First-principles data

Ba1 In1 (Cmcm, No. 63) was studied in HSE06 + SOC, where its undoped conductivity over relaxation time (300 K) equals 86 ×10¹⁸ per Ω m s, its undoped conductivity over relaxation time (600 K) equals 89 ×10¹⁸ per Ω m s and its undoped conductivity over relaxation time (900 K) equals 92 ×10¹⁸ per Ω m s.
O8 Sr2 Zr3 (C2/m, No. 12) (at 300 K) was studied in r2SCAN, where its frequency below which heat is carried in 100 nm grains (50%) equals 74 cm-1 and its frequency below which heat is carried in 100 nm grains (90%) equals 213 cm-1.
Within HSE06, Mg3 N6 Ti1 Zr2 (C2/m, No. 12) is found to have an electronic permittivity of 7.63, a refractive index of 2.76, a birefringence of 0.453, a reflectance below the gap of 0.219 and an electronic polarisability of 21.6 Å³ per formula unit.
Within r2SCAN, Cu1 O6 Sr1 Te2 (C2/c, No. 15) is found to have a highest phonon frequency of 806 cm-1, a highest longitudinal phonon frequency at gamma of 805 cm-1, a mean phonon frequency of 314 cm-1, a Debye temperature of the mean phonon frequency of 602 K, a widest phonon gap of 76 cm-1 and a zero point energy of 58.4 meV/atom.
Within HSE06 + SOC, p-type carriers in palmierite (potassium lead sulfate) is found to have a Seebeck coefficient at 600 K (doping 1e+18 per cm³) of 769 μV/K, a Seebeck coefficient at 600 K (doping 1e+19 per cm³) of 571 μV/K, a Seebeck coefficient at 600 K (doping 1e+20 per cm³) of 372 μV/K and a Seebeck coefficient at 600 K (doping 1e+21 per cm³) of 172 μV/K.
Within r2SCAN, Nb3Se4 (P63/m) is found to have an electron phonon coupling lambda of 0.71, a three lowest branches share of lambda of 24 %, a superconducting temperature of 4.6 K, a superconducting temperature anisotropic of 5.2 K, a superconducting temperature by McMillan's formula of 5.1 K and a superconducting temperature by Allen and Dynes formula of 5.3 K. In the lab, Nb3Se4 (P63/m) shows a superconducting temperature of 2 K (Nb3Te4 type).
F6 Ge2 Zn1 (C2/c, No. 15) was studied in r2SCAN+rVV10 and r2SCAN, where its hole Frohlich coupling equals 6.50 and its mean longitudinal polar phonon equals 40 meV.
B13 C2 (R-3m, No. 166) was studied in r2SCAN, where its plasma energy equals 3.2 eV, its root mean square Fermi speed equals 0.38 ×10⁶ m/s, its coupling weighted logarithmic mean phonon energy equals 69 meV, its coupling weighted root mean square phonon energy equals 80 meV, its lambda times mean square phonon energy equals 5000 meV² and its phonon energy below which half of lambda lies equals 76 meV.
Within r2SCAN+rVV10 and r2SCAN, S3 Sr1 Te1 (Pna2<sub>1</sub>, No. 33) is found to have a largest shear thickness coupling k2 of 9.7 %, a largest clamped film e31f of 0.33 C/m² and a largest harvesting figure of 0.87 GPa.
Within HSE06 + SOC, Au4 P10 Sn1 (R3m, No. 160) is found to have a undoped Seebeck coefficient (a, 300 K) of 13 μV/K, a undoped Seebeck coefficient (a, 600 K) of 17 μV/K, a undoped Seebeck coefficient (a, 900 K) of 12 μV/K, a undoped Seebeck coefficient (c, 300 K) of -28 μV/K, a undoped Seebeck coefficient (c, 600 K) of -51 μV/K and a undoped Seebeck coefficient (c, 900 K) of -69 μV/K.
Within r2SCAN + SOC, electrons in the conduction band of ordered Mg<sub>0.75</sub>Cd<sub>0.25</sub>Te (P-43m, No. 215) is found to have a highest power factor over relaxation time (300 K) of 2.2 ×10¹⁰ W/(m K² s), a highest power factor over relaxation time (600 K) of 7.7 ×10¹⁰ W/(m K² s) and a highest power factor over relaxation time (900 K) of 17 ×10¹⁰ W/(m K² s).
Cs2Te2 (Pbam) was studied in r2SCAN + SOC (remark: The undoped crystal's own electrons and holes change the coefficient by 10 μV/K or more up to 10¹⁸ per cm³ at 900 K, and the second set's often at heavier doping and lower temperature too. Those values hang on the gap, and on giving electrons and holes the same relaxation time. r2SCAN usually makes a gap too narrow. HSE06 gives these bands a gap of 1.74 eV), where its undoped Seebeck coefficient (a, 600 K) equals -550 μV/K, its undoped Seebeck coefficient (a, 900 K) equals -243 μV/K, its undoped Seebeck coefficient (b, 600 K) equals -680 μV/K, its undoped Seebeck coefficient (b, 900 K) equals -613 μV/K, its undoped Seebeck coefficient (c, 600 K) equals 786 μV/K and its undoped Seebeck coefficient (c, 900 K) equals 565 μV/K.